DFT results

sinoite (Si2N2O), Va_Si-Va_O complex, charge -3, spin 1/2, about C1 symmetry, nucleus: N with 3 Si at 1.72 to 1.76 Å, 1.76 Å from the atom with the most spin by r2SCAN on HSE06 geometries -> CQ(¹⁴N) -1.98 MHz, spin density integrated over the atom's Voronoi cell 0.090 electrons